Q: What does r2SCAN+rVV10 give for the reaction [C5H7O2]* + HfCp2Me2 → Me* + [C5H7O2]Hf(C5H5)2Me* (HfCp2Me2 = bis(cyclopentadienyl)dimethylhafnium) at a full inhibitor layer of acetylacetone (enol) (bound by Hacac + OH* → C5H7O2* + H2O; 3.3 per nm²), less one molecule per cell, on amorphous HfO2 with 6.7 OH per nm² (1.19 nm² cell) (remark: not checked against measurements; an unconfirmed saddle; one patch of a glass that a learned potential made)?
A: The transition-state energy relative to the separated reactants is 0.83 eV and the activation barrier from the adsorbed state is 1.45 eV.

Q: What does rev-vdW-DF2 give for Ni(PF3)2(ads) → Ni(PF3)(ads) + PF3(ads) on NiSi2(111) with Si termination?
A: The length of the breaking Ni-P bond in the transition state is 2.41 Å, the abs(ν_imag) at the TS, rigid slab is 53 cm⁻¹, the net Bader charge of the adsorbate at the transition state is -0.32 e and the ΔE_ZPE‡ for the forward reaction is -0.03 eV.

Q: What does hybrid DFT (HSE06) give for chlorine interstitial (Cl_i) in a-In-Ga-Zn-O with In:Ga:Zn = 2:2:1 (E_F = E_CBM, with respect to ½Cl2, site geometry at charge -1: chloride ion, d(Cl–Zn) = 2.40 Å, d(Cl–In) = 2.54 Å) (remark: a learned potential made the glass; not checked against measurements; one site in one model; includes a lasting rearrangement of the glass)?
A: The energy required to form the defect in charge state -1 is -0.43 eV.

Q: What does DD-PBE0 give for hydrogen interstitial (H_i) in amorphous InGaZnO4 (E_F at CBM, ½H2 as reference state, 168-atom structure no. 2) (remark: a learned potential made the glass; the activation energy is too high, to judge by measurements)?
A: The formation energy of the most stable site plus percolation barrier for migration, charge +1 is 0.67 eV.

Q: What does r2SCAN+rVV10//rev-vdW-DF2 give for the reaction 1/2 [RuF5]2(g) + 5/2 HCOOH(g) → Ru(s) + 5/2 CO2(g) + 5 HF(g) (remark: this method missed its lab check, putting depositions too far uphill)?
A: The E_elec(products) − E_elec(reactants) is -2.78 eV, the reaction free energy at 200 °C with each gas at 1 bar is -5.80 eV, the reaction free energy at 300 °C with each gas at 1 bar is -6.38 eV and the reaction free energy at 400 °C with each gas at 1 bar is -6.97 eV.

Task: estimate the DFT-LDA result for wurtzite Ga0.75Sc0.25N with Y on 12.5% of the cation sites (stress-free, one quasi-random Ga30Sc12Y6N48 cell) (remark: not checked against measurements).
Answer: lattice constant a 3.334 Å and unit-cell edge c 5.124 Å

Task: estimate the PBE0-D3(BJ) result for gaseous MoI4.
Answer: μ_D 0.00 D, HOMO level -6.75 eV, computed HOMO-LUMO gap 3.10 eV, zero-point energy 7.2 kJ/mol and S°(298 K) 429 J/(mol K)

Task: estimate the rev-vdW-DF2 result for Ni(CO) on the Ni/Si-terminated NiSi(010) surface (b < a < c setting) (remark: this method missed its lab check).
Answer: formation energy referenced to solid Ni and gas-phase CH4, H2O and H2 0.63 eV

Q: What does LAK on r2SCAN geometries give for an O atom (bonded to 3 In and 1 Zn at 2.08 to 2.25 Å) in amorphous InZnO_x (In/Zn = 2/1) (defect-free quenched configuration #2) (remark: such values missed their lab check; a learned potential made the glass)?
A: The ¹⁷O quadrupolar coupling constant C_Q is -2.01 MHz.

Task: estimate the transition-state theory on HSE06-D3(BJ)//r2SCAN+rVV10 with a ωB97M-V cluster correction result for the reaction Ge2H6(g) → Ge2H5* + H* (dissociative adsorption) at the two atoms of one dimer (bare Si and bare Si) on otherwise H-covered Si(001)-2×1 (2.36 nm² cell) (remark: r2SCAN+rVV10 missed its lab check on barriers).
Answer: log10(rate/s⁻¹) per free site from the gas at 1 Torr, 400 °C 2.8, log10(rate/s⁻¹) per free site from the gas at 1 Torr, 600 °C 2.5, log10(rate/s⁻¹) per free site from the gas at 1 Torr, 800 °C 2.4, log10(rate/s⁻¹) per free site from the gas at 1 Torr, 1000 °C 2.3, log10[k(400 °C)/s⁻¹], starting from the adsorbed state 9.8 and log10[k(600 °C)/s⁻¹], starting from the adsorbed state 10.4

Q: What does PBE0-D3(BJ) give for gaseous TaF5(py) (py: pyridine)?
A: The shortest Ta-F distance, centre to ligand is 1.853 Å, the largest Ta-F separation between central Ta and a ligand F is 1.883 Å, the Ta-N internuclear separation (center-ligand) is 2.300 Å, the intrinsic atomic orbital (IAO) charge of the central Ta atom is 2.19 e and the q_Bader(Ta), central atom is 3.26 e.

Q: What does ωB97X-D3(BJ) give for gaseous ReBr5⁺ (doublet, cation of: rhenium pentabromide)?
A: The Hirshfeld charge on Re is 0.41 e, the minimum Hirshfeld atomic charge q(Br) is 0.09 e, the most positive Hirshfeld charge on a single Br atom is 0.24 e, the Hirshfeld spin on Re is 0.78, the lowest Hirshfeld spin population on a single Br atom is -0.01 and the maximum Hirshfeld spin population on a single Br atom is 0.06.

Task: estimate the B2GP-PLYP-D3(BJ)//ωB97X-D3(BJ) result for the reaction HfCl2Br2(g) + e⁻ → HfClBr2(g) + Cl⁻(g) (remark: not checked against measurements).
Answer: reaction threshold energy from thermochemistry at 0 K 1.75 eV

Q: What does one-shot HSE06 on r2SCAN+rVV10 orbitals and geometries give for a free-standing (11-20) film of 10 cation layers cut from wurtzite (P63mc) ZnO (bare) (remark: not checked against measurements)?
A: The specific surface energy (mean of both faces) is 1.04 J/m^2 and the total energy with respect to the bulk wurtzite structure (space group P63mc) is 188.8 meV per cation.

Task: estimate the DFT (r2SCAN) result for a Zn atom (bonded to 4 O; 2.60 Å from the defect) at interstitial H (charge +1; as a hydroxyl; nearest metals Zn at 2.4 Å, Zn at 2.6 Å, Zn at 2.6 Å, Zn at 3.0 Å and Ga at 3.0 Å) in amorphous GaZnO_x (Ga/Zn = 1/5) (remark: not checked against measurements; a learned potential made the glass; without the cell's charged background, about 0.2 eV higher per unit of positive charge; with the core hole its sign may differ).
Answer: initial-state Zn 1s core-level shift (CLS) from the mean Zn binding energy in the defect-free film 0.14 eV and Zn 1s BE shift (initial state only, same atom, defective minus pristine) 0.53 eV

Q: What does harmonic transition-state theory on RPBE//rev-vdW-DF2 give for the reaction SiH3F* → SiH2F* + H* on Si-terminated tetragonal WSi2(112)?
A: The log10 of the forward rate constant in s⁻¹ at 200 °C is 8.3, the log10 of the forward rate constant in s⁻¹ at 300 °C is 8.8, the log10 of the forward rate constant in s⁻¹ at 400 °C is 9.2, the 300 °C reverse rate constant per site at unit coverages, log10(k/s⁻¹) is -0.4 and the log10 of the reaction probability per gas-surface collision at 300 °C is -7.0.